| crystal | space group | system | functional | remark | result |
|---|---|---|---|---|---|
| Hf5Ir3 | P63/mcm | r2SCAN structure | HSE06 + Boltzmann transport with a constant mean free path | the same calculation in r2SCAN missed its lab check; so anisotropic that a polycrystal's value can lie far from the mean | Hall carrier concentration nH at 295 K (from the magnitude of the mean RH) 0.861 ×10²² cm⁻³; Hall mobility at 295 K divided by the mean free path in nm 3.18 cm² V⁻¹ s⁻¹ |
| YNi2Ge2 | I4/mmm | r2SCAN structure | HSE06 + Boltzmann transport with a constant mean free path | the same calculation in r2SCAN missed its lab check | Hall carrier concentration nH at 295 K (from the magnitude of the mean RH) 38.9 ×10²² cm⁻³; Hall mobility at 295 K divided by the mean free path in nm 0.146 cm² V⁻¹ s⁻¹ |
| YNiSn | Pnma | r2SCAN structure, axes b < a < c | HSE06 + Boltzmann transport with a constant mean free path | the same calculation in r2SCAN missed its lab check; so anisotropic that a polycrystal's value can lie far from the mean | Hall carrier concentration nH at 295 K (from the magnitude of the mean RH) 2.43 ×10²² cm⁻³; Hall mobility at 295 K divided by the mean free path in nm 1.46 cm² V⁻¹ s⁻¹ |
| LaRuGe | P4/nmm | r2SCAN structure | HSE06 + Boltzmann transport with a constant mean free path | the same calculation in r2SCAN missed its lab check | Hall carrier concentration nH at 295 K (from the magnitude of the mean RH) 2.73 ×10²² cm⁻³; Hall mobility at 295 K divided by the mean free path in nm 1.39 cm² V⁻¹ s⁻¹ |
| AuTlSb | Pna21 | r2SCAN structure, axes c < a < b | PBEsol + Boltzmann transport with a constant mean free path | the same calculation in r2SCAN missed its lab check; without dispersion, so weakly bound layers or chains may lie too far apart; so anisotropic that a polycrystal's value can lie far from the mean | Hall carrier concentration nH at 295 K (from the magnitude of the mean RH) 0.378 ×10²² cm⁻³; Hall mobility at 295 K divided by the mean free path in nm 2.95 cm² V⁻¹ s⁻¹ |
| Ba5Ga5Pb | P-6m2 | r2SCAN structure | r²SCAN + Boltzmann transport with a constant mean free path | this method missed its lab check; may not be converged | Hall carrier concentration nH at 295 K (from the magnitude of the mean RH) 0.729 ×10²² cm⁻³; Hall mobility at 295 K divided by the mean free path in nm 2.29 cm² V⁻¹ s⁻¹ |
| Ba2PdP3 | P2_1/c | r2SCAN structure, axes a < b < c | r²SCAN with spin–orbit coupling + Boltzmann transport with a constant mean free path | the same calculation in r2SCAN missed its lab check; without dispersion, so weakly bound layers or chains may lie too far apart; so anisotropic that a polycrystal's value can lie far from the mean | Hall carrier concentration nH at 295 K (from the magnitude of the mean RH) 5.03 ×10²² cm⁻³; Hall mobility at 295 K divided by the mean free path in nm 0.248 cm² V⁻¹ s⁻¹ |
| Y3Os | Pnma | r2SCAN structure, axes c < a < b | r²SCAN + Boltzmann transport with a constant mean free path | this method missed its lab check; the bands' parts of the mean Hall coefficient nearly cancel, so unequal scattering could change even its sign | Hall carrier concentration nH at 295 K (from the magnitude of the mean RH) 1.19 ×10²² cm⁻³; Hall mobility at 295 K divided by the mean free path in nm 1.61 cm² V⁻¹ s⁻¹ |
| antiperovskite Ti3InC | Pm-3m | r2SCAN structure | r²SCAN + Boltzmann transport with a constant mean free path | this method missed its lab check | Hall carrier concentration nH at 295 K (from the magnitude of the mean RH) 2.81 ×10²² cm⁻³; Hall mobility at 295 K divided by the mean free path in nm 1.34 cm² V⁻¹ s⁻¹ |
| ZrPtGa | P-62m | r2SCAN structure | r²SCAN with spin–orbit coupling + Boltzmann transport with a constant mean free path | the same calculation in r2SCAN missed its lab check; so anisotropic that a polycrystal's value can lie far from the mean; numerically unsure, as it hardly conducts in one direction | Hall carrier concentration nH at 295 K (from the magnitude of the mean RH) 1.56 ×10²² cm⁻³ |
| Pt5ZnAs | P4/mmm | r2SCAN structure | r²SCAN + Boltzmann transport with a constant mean free path | this method missed its lab check | Hall carrier concentration nH at 295 K (from the magnitude of the mean RH) 1.31 ×10²² cm⁻³; Hall mobility at 295 K divided by the mean free path in nm 3.21 cm² V⁻¹ s⁻¹ |
| Zr9Pt11 | I4/m | r2SCAN structure | LAK + Boltzmann transport with a constant mean free path | the same calculation in r2SCAN missed its lab check; the mean Hall coefficient's sign depends on the scattering that is assumed | Hall carrier concentration nH at 295 K (from the magnitude of the mean RH) 8.52 ×10²² cm⁻³; Hall mobility at 295 K divided by the mean free path in nm 0.311 cm² V⁻¹ s⁻¹ |
| Lu3Ge4 | Cmcm | r2SCAN structure, axes a < b < c | HSE06 + Boltzmann transport with a constant mean free path | the same calculation in r2SCAN missed its lab check | Hall carrier concentration nH at 295 K (from the magnitude of the mean RH) 1.02 ×10²² cm⁻³; Hall mobility at 295 K divided by the mean free path in nm 2.28 cm² V⁻¹ s⁻¹ |
| NbS | P-6m2 | r2SCAN structure | PBEsol + Boltzmann transport with a constant mean free path | the same calculation in r2SCAN missed its lab check | Hall carrier concentration nH at 295 K (from the magnitude of the mean RH) 6.18 ×10²² cm⁻³; Hall mobility at 295 K divided by the mean free path in nm 1.25 cm² V⁻¹ s⁻¹ |
| LuNi2 Laves phase | Fd-3m | r2SCAN structure | HSE06 + Boltzmann transport with a constant mean free path | the same calculation in r2SCAN missed its lab check | Hall carrier concentration nH at 295 K (from the magnitude of the mean RH) 6.50 ×10²² cm⁻³; Hall mobility at 295 K divided by the mean free path in nm 0.580 cm² V⁻¹ s⁻¹ |
| Sc2Ni2In | P4/mbm | r2SCAN structure | LAK + Boltzmann transport with a constant mean free path | the same calculation in r2SCAN missed its lab check; so anisotropic that a polycrystal's value can lie far from the mean | Hall carrier concentration nH at 295 K (from the magnitude of the mean RH) 1.02 ×10²² cm⁻³; Hall mobility at 295 K divided by the mean free path in nm 3.35 cm² V⁻¹ s⁻¹ |
| NaTl | P6_3/mmc | r2SCAN structure | r²SCAN + Boltzmann transport with a constant mean free path | this method missed its lab check; so anisotropic that a polycrystal's value can lie far from the mean | Hall carrier concentration nH at 295 K (from the magnitude of the mean RH) 0.0837 ×10²² cm⁻³; Hall mobility at 295 K divided by the mean free path in nm 12.6 cm² V⁻¹ s⁻¹ |
| NbRh | Pmma | r2SCAN structure, axes b < c < a | r²SCAN + Boltzmann transport with a constant mean free path | this method missed its lab check | Hall carrier concentration nH at 295 K (from the magnitude of the mean RH) 5.81 ×10²² cm⁻³; Hall mobility at 295 K divided by the mean free path in nm 1.32 cm² V⁻¹ s⁻¹ |
| BaZnPb | P6_3/mmc | r2SCAN structure | PBEsol + Boltzmann transport with a constant mean free path | the same calculation in r2SCAN missed its lab check; so anisotropic that a polycrystal's value can lie far from the mean | Hall carrier concentration nH at 295 K (from the magnitude of the mean RH) 0.137 ×10²² cm⁻³; Hall mobility at 295 K divided by the mean free path in nm 5.29 cm² V⁻¹ s⁻¹ |
| Ta2Te3 | C2/m | r2SCAN structure, axes b < c < a | LAK + Boltzmann transport with a constant mean free path | the same calculation in r2SCAN missed its lab check; without dispersion, so weakly bound layers or chains may lie too far apart; so anisotropic that a polycrystal's value can lie far from the mean | Hall carrier concentration nH at 295 K (from the magnitude of the mean RH) 0.488 ×10²² cm⁻³; Hall mobility at 295 K divided by the mean free path in nm 2.16 cm² V⁻¹ s⁻¹ |
| ZrRhSn | P-62m | r2SCAN structure | LAK + Boltzmann transport with a constant mean free path | the same calculation in r2SCAN missed its lab check; so anisotropic that a polycrystal's value can lie far from the mean; numerically unsure, as it hardly conducts in one direction | Hall carrier concentration nH at 295 K (from the magnitude of the mean RH) 0.281 ×10²² cm⁻³ |
| Li2CdPb | F-43m | r2SCAN structure | r²SCAN with spin–orbit coupling + Boltzmann transport with a constant mean free path | the same calculation in r2SCAN missed its lab check; the lattice has imaginary phonons at 295 K in one or more functionals | Hall carrier concentration nH at 295 K (from the magnitude of the mean RH) 0.147 ×10²² cm⁻³; Hall mobility at 295 K divided by the mean free path in nm 6.81 cm² V⁻¹ s⁻¹ |
| Y5S7 | C2/m | r2SCAN structure, axes b < c < a | PBEsol + Boltzmann transport with a constant mean free path | the same calculation in r2SCAN missed its lab check; so anisotropic that a polycrystal's value can lie far from the mean | Hall carrier concentration nH at 295 K (from the magnitude of the mean RH) 1.57 ×10²² cm⁻³; Hall mobility at 295 K divided by the mean free path in nm 0.624 cm² V⁻¹ s⁻¹ |
| Ni5Al3 | Cmmm | r2SCAN structure, axes c < a < b | LAK + Boltzmann transport with a constant mean free path | the same calculation in r2SCAN missed its lab check | Hall carrier concentration nH at 295 K (from the magnitude of the mean RH) 2.11 ×10²² cm⁻³; Hall mobility at 295 K divided by the mean free path in nm 2.32 cm² V⁻¹ s⁻¹ |
| Ru5Si3 | Pbam | r2SCAN structure, axes c < a < b | HSE06 + Boltzmann transport with a constant mean free path | the same calculation in r2SCAN missed its lab check; the mean Hall coefficient's sign depends on the scattering that is assumed; so anisotropic that a polycrystal's value can lie far from the mean | Hall carrier concentration nH at 295 K (from the magnitude of the mean RH) 7.78 ×10²² cm⁻³; Hall mobility at 295 K divided by the mean free path in nm 0.445 cm² V⁻¹ s⁻¹ |
| Ba2Mg3Si4 | C2/m | r2SCAN structure, axes b < a < c | PBEsol + Boltzmann transport with a constant mean free path | the same calculation in r2SCAN missed its lab check | Hall carrier concentration nH at 295 K (from the magnitude of the mean RH) 1.31 ×10²² cm⁻³; Hall mobility at 295 K divided by the mean free path in nm 0.815 cm² V⁻¹ s⁻¹ |
| Pt2In3 | P-3m1 | r2SCAN structure | LAK + Boltzmann transport with a constant mean free path | the same calculation in r2SCAN missed its lab check | Hall carrier concentration nH at 295 K (from the magnitude of the mean RH) 1.13 ×10²² cm⁻³; Hall mobility at 295 K divided by the mean free path in nm 2.87 cm² V⁻¹ s⁻¹ |
| AuCu3-type LuPd3 | - | r2SCAN structure | HSE06 + Boltzmann transport with a constant mean free path | the same calculation in r2SCAN missed its lab check | Hall carrier concentration nH at 295 K (from the magnitude of the mean RH) 4.51 ×10²² cm⁻³; Hall mobility at 295 K divided by the mean free path in nm 0.873 cm² V⁻¹ s⁻¹ |
| KAu3Sn3 | Pmmn | r2SCAN structure, axes a < b < c | LAK + Boltzmann transport with a constant mean free path | the same calculation in r2SCAN missed its lab check | Hall carrier concentration nH at 295 K (from the magnitude of the mean RH) 4.82 ×10²² cm⁻³; Hall mobility at 295 K divided by the mean free path in nm 0.627 cm² V⁻¹ s⁻¹ |
| BaPb3 | R-3m | r2SCAN structure | LAK + Boltzmann transport with a constant mean free path | the same calculation in r2SCAN missed its lab check; so anisotropic that a polycrystal's value can lie far from the mean | Hall carrier concentration nH at 295 K (from the magnitude of the mean RH) 1.28 ×10²² cm⁻³; Hall mobility at 295 K divided by the mean free path in nm 2.25 cm² V⁻¹ s⁻¹ |
| TiIrSi | Pnma | r2SCAN structure, axes b < a < c | r²SCAN + Boltzmann transport with a constant mean free path | this method missed its lab check; the bands' parts of the mean Hall coefficient nearly cancel, so unequal scattering could change even its sign | Hall carrier concentration nH at 295 K (from the magnitude of the mean RH) 15.1 ×10²² cm⁻³; Hall mobility at 295 K divided by the mean free path in nm 0.236 cm² V⁻¹ s⁻¹ |
| antiperovskite Sc3InC | Pm-3m | r2SCAN structure | r²SCAN with spin–orbit coupling + Boltzmann transport with a constant mean free path | the same calculation in r2SCAN missed its lab check; its Fermi surface is small, so slight doping could change this greatly | Hall carrier concentration nH at 295 K (from the magnitude of the mean RH) 0.0398 ×10²² cm⁻³; Hall mobility at 295 K divided by the mean free path in nm 6.55 cm² V⁻¹ s⁻¹ |